[LAK] trigonal Hg2Cd4S3Se3 (P3m1), neutral Li_{i} defect, 36 atoms per supercell (remark: doubtful: the moment doesn't fit the electron count, so bands are partly filled on this k-mesh): net spin moment of the cell = 0.556 μB, largest spin moment on one atom = 0.033 μB
[PBE] hexagonal AlGaIn2O6 (P-6m2), Cd_{In} defect, sublattice concentration 1/6: net spin moment of the cell = 0.997 μB, largest spin moment on one atom = 0.104 μB
[LDA] orthorhombic ordered Sn0.5Si0.5O2 (Cmmm), neutral V_{Si} defect, +1.5% biaxial strain in the (010) plane ({110} in the parent tetragonal cell), 24-atom supercell: net spin moment of the cell = 3.966 μB, largest spin moment on one atom = 0.529 μB
[PBE] ferroelectric lithium tantalate, W_{Ta} defect, sublattice concentration 1/8 (remark: doubtful): net spin moment of the cell = 0.331 μB, largest spin moment on one atom = 0.199 μB
[r2SCAN] GeSi3O8 (C2), neutral F interstitial, 24-atom cell: net spin moment of the cell = 1 μB, largest spin moment on one atom = 0.601 μB
[r2SCAN] alpha-PbO2-type zinc fluoride, neutral V_{F} defect, 24 atoms per supercell: net spin moment of the cell = 0.969 μB, largest spin moment on one atom = 0.057 μB
[PBEsol] MgCd4ZnS6 (P3m1), Ag substituting for Cd (site 3 of 4), 1 in 16 (remark: doubtful: the moment doesn't fit the electron count, so bands are partly filled on this k-mesh): net spin moment of the cell = 0.547 μB, largest spin moment on one atom = 0.108 μB
[rVV10] trigonal CrMo3S4Se4 (P3m1), Ta_{Mo} defect (next to 6 S), sublattice concentration 1/9 (remark: doubtful): net spin moment of the cell = 0.250 μB, largest spin moment on one atom = 0.062 μB
[PBE+D3(BJ)] triclinic Al6In3CN8 (P1), two widely spaced dopants: net spin moment of the cell = 2 μB, largest spin moment on one atom = 0.439 μB
[r2SCAN] monoclinic calcium metavanadate (C2/m), Mo_{V} defect, doped with 25% molybdenum: net spin moment of the cell = 1 μB, largest spin moment on one atom = 0.395 μB
[revPBE] monoclinic ordered W0.5Mo0.5O3 (Pc), vanadium substituting for W, sublattice concentration 1/4 (remark: doubtful): net spin moment of the cell = 0.376 μB, largest spin moment on one atom = 0.038 μB
[r2SCAN] Bi2Sb2SeTe5, neutral Te_{Sb} defect (next to 6 Te) in a sheet, 20 atoms per supercell (remark: doubtful): net spin moment of the cell = 0.333 μB, largest spin moment on one atom = 0.104 μB
[PBE] tetragonal tricobalt tetroxide (I4_1/amd), neutral V_{Co} defect (4-fold site), 28 atoms per supercell (remark: doubtful: the cells may be in different spin or electronic states, so their differences needn't come from the stated change): net spin moment of the cell = 11 μB
[HSE03] trigonal ordered MoS1.5Se0.5 (P3m1), P_{S} defect (site 1 of 3), doped with 16.7% phosphorus (remark: doubtful): net spin moment of the cell = 0.140 μB, largest spin moment on one atom = 0.112 μB
[rSCAN] trigonal ordered Ge0.25Si0.75 (P3m1), neutral V_{Ge} defect, 36 atoms per supercell (remark: doubtful): net spin moment of the cell = 0.500 μB, largest spin moment on one atom = 0.162 μB
[r2SCAN] CdZnAl4O8 (F-43m), neutral Al vacancy, 28-atom cell: net spin moment of the cell = 3 μB, largest spin moment on one atom = 0.478 μB